{"compound": "rhombohedral TlRhS₂", "space_group": "R3m, No. 160", "method": "DFT-PBEsol", "volume [Å³ per atom]": 19.7}
{"compound": "monoclinic Te (tellurium)", "space_group": "P2₁, No. 4", "experimental value": "Te (hexagonal, P3121): band gap = 0.34 eV", "method": "HSE06+D3(BJ)", "calculated smallest direct gap [eV]": 0.597}
{"compound": "tetragonal MgTiO₃ (magnesium titanium trioxide)", "space_group": "P4mm, No. 99", "experimental value": "MgTiO3 (geikielite, R-3): band gap = 3.7 eV", "method": "DFT-HSE06", "calculated band gap [eV]": 4.72}
{"compound": "trigonal Fr₃RbK₂Bi₂", "space_group": "P3m1, No. 156", "method": "PET-MAD-S 1.6 (machine-learned potential)", "shear modulus (Hill average) [GPa]": 5.26, "Young's modulus (Hill average) [GPa]": 13.46, "elastic constant C11 [GPa]": 16.54, "elastic constant C12 [GPa]": 7.66, "elastic constant C13 [GPa]": 6.07, "elastic constant C33 [GPa]": 18.98}